At the PBE level, the rhombohedral CdHgSSe(11-20) surface (R3m) (8.6 Å thick film) shows an electron affinity of 4.7 eV.

At the PBE+D3(BJ) level, a two-dimensional structure of orthorhombic Ta<sub>2</sub>NiSe<sub>5</sub> (number of layers: 2) shows a mean distance to the nearest neighbour of 2.468 Å, a height between the outermost atoms of 10.77 Å and a mean spacing of the layers of 6.375 Å.

According to PBEsol, TaWCo6 (P4/mmm) has a lattice constant a of 5.046 Å, a lattice constant c of 3.566 Å, a density of 13.14 g/cm³, a mean distance to the nearest neighbour of 2.499 Å and a mean distance from W to its 12 nearest neighbours of 2.508 Å.

At the LDA level, the cubic CdO(1 1 0) surface (F-43m) (7.1 Å thick film) shows a mean distance to the nearest neighbour of 2.107 Å, a distance between the film's outermost nuclei of 5.401 Å and a shortest distance between two atoms of 2.062 Å.

At the r2SCAN level, a neutral native Be interstitial in trigonal CdBe<sub>3</sub>S<sub>3</sub>Se (P3m1) (calculated in a cell of 32 atoms) shows a calculated widest gap near the Fermi level of 1.355 eV and a calculated gap between filled and empty levels of 0.652 eV.

According to r²SCAN+SOC, a (11-20) thin film of TaSiC<sub>2</sub> (film thickness ~10 Å, plane indexed on the ordered lattice, Nb replacing the outermost Ta atoms) has a work function of 3.9 eV.

According to PBE+D3(BJ), rhombohedral InGaSeTe (R3m) (remark: without LO-TO splitting) has a highest zone-center phonon frequency of 250 cm⁻¹.

At the PBEsol level, CdHgSTe (P3m1) shows a formation energy of -0.3 eV per atom.

According to r²SCAN+rVV10, substitutional P in orthorhombic C (Fmmm) (1 of 48 replaced) (remark: doubtful: the cells may differ in a second way, such as a distortion that only some of them made, so their differences needn't come from the stated change) has a lattice constant c of 6.645 Å and a change in volume per atom of 1.405 %.

According to LDA, a two-dimensional structure of trigonal InGaSSe (P3m1) (number of layers: 2) (remark: doubtful) has an ionization potential of 6.2 eV.

At the PBEsol level, Ga4AlIn3O12 (R3) (remark: doubtful) shows a hole mass (harmonic mean over directions) of 2.362 m_e.

According to PBE, the (001) surface of HfNbO4 (P21/c) (5.3 Å film) has a calculated band gap of 0.0 eV.

According to PBEsol, tetragonal Ba<sub>2</sub>ZrHfO<sub>6</sub> (P4/mmm) has a lattice constant a of 4.172 Å and a lattice constant c of 8.347 Å.

At the PBE+D3(BJ) level, substitutional Br on the Se site (site 1 of 4) in a sheet of Sb<sub>3</sub>GaSe<sub>4</sub>Te<sub>2</sub> (1 of 8 replaced) shows a calculated gap between filled and empty levels of 0.000 eV.

At the r²SCAN+D3(BJ) level, a sheet of In2TeSe (R3m) (1 layer) shows a formation energy of -0.5 eV per atom.

According to PBEsol, rhombohedral InCu<sub>3</sub>O<sub>2</sub> (R-3m) has a volume of 15 Å³ per atom.

At the r2SCAN level, a neutral Ru vacancy in CsCl-type SiRu (Pm-3m) (32-atom cell, Ru-rich) shows a formation energy of 2.2 eV.

At the rSCAN level, substitutional Fe on the Mo site in a sheet of MoS<sub>2</sub> (25% Fe-doped) shows an ionization potential of 5.4 eV.

At the PBE level, the (010) surface of PtCu5 (C2/m) (11.8 Å film) shows a mean distance to the nearest neighbour of 2.559 Å, a distance between the film's outermost nuclei of 10.31 Å and a shortest distance between two atoms of 2.537 Å.

At the PBE level, monoclinic Cd<sub>4</sub>HfSnO<sub>8</sub> (P2/m) shows a density of 7.766 g/cm³, a mean distance to the nearest neighbour of 2.153 Å, a lattice constant a of 5.611 Å, a lattice constant b of 3.239 Å, a lattice constant c of 10.29 Å and a β of the conventional cell of 91.19 °.

At the PBE level, a neutral Ge-on-Si antisite in SnGeSi2O8 (C2/m) (36-atom cell, from the pure elements) (remark: doubtful: it includes the strain energy of another functional's geometry) shows a formation energy of 2.8 eV.

At the RPBE level, orthorhombic Nb<sub>2</sub>VN<sub>3</sub> (Pmn2<sub>1</sub>) (remark: doubtful: it includes the strain energy of another functional's geometry) shows a formation energy of -1.0 eV per atom.

According to WC, the rhombohedral WSiC<sub>2</sub>(11-20) surface (R3m) (9.3 Å thick film) has a density of states within about 0.2 eV of the Fermi level of 0.401 states/eV per atom.

At the PBEsol level, substitutional Ni on the Co site (site 1 of 2) in monoclinic MgCo<sub>3</sub>O<sub>4</sub> (P2/m) (1 of 12 replaced) shows a lattice constant a of 3.011 Å, a lattice constant b of 2.885 Å, a lattice constant c of 8.267 Å, a mean distance from the doped site to its 6 nearest neighbours of 2.064 Å and a change in volume per atom of 0.073 %.

At the PBEsol level, substitutional C on the P site in orthorhombic Na<sub>2</sub>CuP (Cmcm) (1 of 8 replaced) shows a substitution energy of 4.3 eV.

At the PBEsol level, a neutral W vacancy in TaWN2 (Pmm2) (32-atom cell, from the pure elements) shows a formation energy of -1.8 eV.

At the r²SCAN+rVV10 level, As substituting for S (next to 3 Hf) in HfZrS2Se2 (P3m1) (1 in 8) (remark: doubtful: it includes the strain energy of another functional's geometry) shows a substitution energy of 2.9 eV.

According to PBE+D3(BJ), trigonal TaNBr (P3m1) has a volume of 17 Å³ per atom.

At the PBE level, the trigonal ordered Mg<sub>0.5</sub>Hg<sub>0.5</sub>O(11-20) surface (P3m1) (8.4 Å thick film) (remark: doubtful: it includes the strain energy of another functional's geometry) shows a surface energy of 0.8 J/m².

At the PBE level, a neutral native N interstitial in monoclinic ordered Ga<sub>0.2</sub>Al<sub>0.8</sub>N (C2/m) (30-atom simulation cell, with respect to the elemental phases) shows a formation energy of 4.8 eV.

At the rev-vdW-DF2 level, α-SnSe (Pnma) shows a hole mass (harmonic mean over directions) of 0.453 m_e. As measured, SnSe (Pnma) has a hole mass of 0.15 m_e (orthorhombic, distorted NaCl).

According to r²SCAN+rVV10, substitutional Fe on the Cu site (next to 2 Ag, 6 Cu and 4 Sn) in monoclinic AgCu<sub>2</sub>Sn (P2<sub>1</sub>/m) (12.5% Fe-doped) has a density of states within about 0.4 eV of the Fermi level of 0.286 states/eV per atom, a spin polarisation near the Fermi level of -17.10 %, a net spin moment of the cell of 2.99 μB and a largest spin moment on one atom of 2.815 μB.